Calculated properties

We ran BEEF-vdW on monoclinic Si6CSn2Ge3 in #5 (+1.6% isotropic strain within the (001) plane) (remark: without LO-TO splitting) and found that its top optical phonon is 583 cm⁻¹.

We ran r²SCAN on tetragonal Ga4AsPSb2 in #82 (+1% uniaxial deformation along [100]) (remark: without LO-TO splitting) and found that its top optical phonon is 339 cm⁻¹.